DFT results

## orthorhombic Mg<sub>2</sub>Zn<sub>2</sub>SeTe<sub>3</sub> (Fmm2)
PBEsol results
theoretical electronic band gap: 1.44 eV

## rhombohedral PbIn (R-3m)
PBEsol results
average volume per atom: 27.8 Å3/atom

## hexagonal Dy<sub>9</sub>Nb<sub>4</sub>Ni (P6<sub>3</sub>/mmc)
PBE results
heat of formation: 0.06 eV per atom

## Y<sub>2</sub>CdS<sub>4</sub> thiospinel
PBEsol results
m<sub>e</sub>*: 0.22 mₑ